| Compound | Case | Method | Remark | Electric quadrupole coupling constant C_Q of the O-17 nucleus [MHz] |
|---|---|---|---|---|
| amorphous-phase InGaZnO4 | O atom (bonded to 3 In and 1 Zn; 2.23 Å from the defect) at an O vacancy (charge +2; the missing O was bonded to 2 In and 2 Zn; nearest metals Zn at 2.2 Å, In at 2.3 Å, In at 2.4 Å, Zn at 2.5 Å and Zn at 3.4 Å) | HSE06 on r2SCAN geometries | such values missed their lab check; a learned potential made the glass | 3.79 |